triclinic Tl2TiO3 (P-1); DFT (r2SCAN); crystallographic density D_x: 7.29 g/cm^3; ΔE vs. competing phases: 33 meV per atom; atomization energy per atom: 4.94 eV atom⁻¹
tetragonal Zr2Pt (I4/mmm); DFT (r2SCAN); crystallographic density D_x: 10.49 g/cm^3; ΔE vs. competing phases: 47 meV per atom; atomization energy per atom: 6.47 eV atom⁻¹; total DOS at the Fermi energy: 0.48 per eV per atom
rhombohedral barium hexafluorosilicate (R-3m); r2SCAN+rVV10; crystallographic density D_x: 4.53 g/cm^3; ΔE vs. competing phases: -183 meV per atom; atomization energy per atom: 5.44 eV atom⁻¹ [measured: density 4.29 g/cm³ (294 K)]
orthorhombic Lu3Ru2Ge3 (Cmcm); DFT (r2SCAN); crystallographic density D_x: 10.36 g/cm^3; ΔE vs. competing phases: -4 meV per atom; atomization energy per atom: 5.48 eV atom⁻¹; total DOS at the Fermi energy: 0.33 per eV per atom
trigonal PtBeSi3 (P3m1); DFT (r2SCAN); crystallographic density D_x: 5.59 g/cm^3; ΔE vs. competing phases: 168 meV per atom; atomization energy per atom: 4.88 eV atom⁻¹; total DOS at the Fermi energy: 0.36 per eV per atom
cubic LaAsO3 (Pm-3m); r2SCAN+rVV10; crystallographic density D_x: 6.53 g/cm^3; ΔE vs. competing phases: 597 meV per atom; atomization energy per atom: 5.29 eV atom⁻¹; total DOS at the Fermi energy: 0.19 per eV per atom
monoclinic rubidium molybdate (C2/m); DFT (r2SCAN); crystallographic density D_x: 3.88 g/cm^3; ΔE vs. competing phases: -152 meV per atom; atomization energy per atom: 4.92 eV atom⁻¹ [measured: density 3.877 g/cm³ (I, monoclinic, X-ray powder diffraction)]
monoclinic CsLi2(OH)3 (P2_1/m); DFT (r2SCAN); crystallographic density D_x: 3.22 g/cm^3; ΔE vs. competing phases: -21 meV per atom; atomization energy per atom: 3.74 eV atom⁻¹
rhombohedral Ba2AcPaO6 (R-3); r2SCAN+rVV10; crystallographic density D_x: 7.49 g/cm^3; atomization energy per atom: 6.80 eV atom⁻¹
tetragonal BaLa2ZnO5 (I4/mcm); DFT (r2SCAN); crystallographic density D_x: 6.74 g/cm^3; ΔE vs. competing phases: -18 meV per atom; atomization energy per atom: 5.91 eV atom⁻¹
orthorhombic NaTa2O4N (Cmmm); r2SCAN+rVV10; crystallographic density D_x: 7.75 g/cm^3; atomization energy per atom: 6.81 eV atom⁻¹
KAuF2 (R-3m); DFT (r2SCAN); crystallographic density D_x: 5.21 g/cm^3; ΔE vs. competing phases: 102 meV per atom; atomization energy per atom: 3.36 eV atom⁻¹
tetragonal Mg4Ag3Bi (P4/mmm); DFT (r2SCAN); crystallographic density D_x: 6.51 g/cm^3; ΔE vs. competing phases: 94 meV per atom; atomization energy per atom: 2.36 eV atom⁻¹; total DOS at the Fermi energy: 0.26 per eV per atom
rhombohedral BaHgO2 (R-3m); DFT (r2SCAN); crystallographic density D_x: 6.44 g/cm^3; ΔE vs. competing phases: -171 meV per atom; atomization energy per atom: 3.82 eV atom⁻¹
triclinic yttrium amide (P-1); r2SCAN+D3; crystallographic density D_x: 2.07 g/cm^3
orthorhombic MgNiGe (Pnma); DFT (r2SCAN); crystallographic density D_x: 5.76 g/cm^3; ΔE vs. competing phases: -9 meV per atom; atomization energy per atom: 3.78 eV atom⁻¹; total DOS at the Fermi energy: 0.39 per eV per atom
cubic Ca2OsH6 (Fm-3m); DFT (r2SCAN); crystallographic density D_x: 4.90 g/cm^3; ΔE vs. competing phases: -260 meV per atom
rhombohedral Cs3(PF6)2I (R-3c); DFT (r2SCAN); crystallographic density D_x: 3.45 g/cm^3; ΔE vs. competing phases: 4 meV per atom; atomization energy per atom: 4.04 eV atom⁻¹
monoclinic Na2TiO3 (C2/m); DFT (r2SCAN); crystallographic density D_x: 3.60 g/cm^3; ΔE vs. competing phases: 6 meV per atom; atomization energy per atom: 5.22 eV atom⁻¹ [measured: Na2TiO3 (phase not stated): density 3.19 g/cm³]
monoclinic Ba2MgZnS4 (Cm); r2SCAN+rVV10; crystallographic density D_x: 4.06 g/cm^3; atomization energy per atom: 4.40 eV atom⁻¹
tetragonal MgPdAl (P4/nmm); DFT (r2SCAN); crystallographic density D_x: 4.75 g/cm^3; atomization energy per atom: 3.60 eV atom⁻¹; total DOS at the Fermi energy: 0.463 per eV per atom
trigonal ThAg2P2 (P-3m1); DFT (r2SCAN); crystallographic density D_x: 8.03 g/cm^3; ΔE vs. competing phases: 2 meV per atom; atomization energy per atom: 4.46 eV atom⁻¹
LaGaAl (P-6m2); DFT (r2SCAN); crystallographic density D_x: 5.28 g/cm^3; ΔE vs. competing phases: -11 meV per atom; atomization energy per atom: 4.15 eV atom⁻¹; total DOS at the Fermi energy: 0.50 per eV per atom
orthorhombic dicesium disulfide (Immm); r2SCAN+rVV10; crystallographic density D_x: 3.30 g/cm^3; ΔE vs. competing phases: 12 meV per atom; atomization energy per atom: 3.08 eV atom⁻¹ [measured: density 3.83 g/cm³]
LiAgBr2 (P-4m2); r2SCAN+rVV10; crystallographic density D_x: 4.24 g/cm^3; ΔE vs. competing phases: 48 meV per atom; atomization energy per atom: 2.98 eV atom⁻¹
tetragonal Pb2AcF7 (I4/mmm); r2SCAN+rVV10; crystallographic density D_x: 8.32 g/cm^3; ΔE vs. competing phases: 56 meV per atom; atomization energy per atom: 4.97 eV atom⁻¹
tetragonal RaSrSb (I4/mmm); r2SCAN+rVV10; crystallographic density D_x: 5.71 g/cm^3; ΔE vs. competing phases: 4 meV per atom; atomization energy per atom: 3.18 eV atom⁻¹; total DOS at the Fermi energy: 0.27 per eV per atom
I-Cu2WS4 (I-42m); DFT (r2SCAN); crystallographic density D_x: 4.68 g/cm^3; ΔE vs. competing phases: 2 meV per atom; atomization energy per atom: 4.49 eV atom⁻¹
monoclinic DyYO2Te (P2_1/c); DFT (r2SCAN); crystallographic density D_x: 7.07 g/cm^3; ΔE vs. competing phases: 9 meV per atom
CaPtAl6 (P4/mmm); DFT-PBE; crystallographic density D_x: 4.20 g/cm^3; ΔE vs. competing phases: 35 meV per atom; atomization energy per atom: 3.98 eV atom⁻¹; total DOS at the Fermi energy: 0.33 per eV per atom
cubic GeP4Br4 (F-43m); r2SCAN+rVV10; crystallographic density D_x: 2.75 g/cm^3; atomization energy per atom: 2.94 eV atom⁻¹
double perovskite Ba2CdWO6; DFT (r2SCAN); crystallographic density D_x: 7.57 g/cm^3; ΔE vs. competing phases: -30 meV per atom; atomization energy per atom: 5.66 eV atom⁻¹